First-principles data

RbSeO3F [#62] by r2SCAN + SOC → spin splitting ΔE_VB 0.00 meV, linear spin-splitting coefficient for holes 0.00 eV Å, SOC-induced conduction-band spin splitting 0.00 meV, SOC-induced spin-splitting parameter α (conduction band) 0.00 eV Å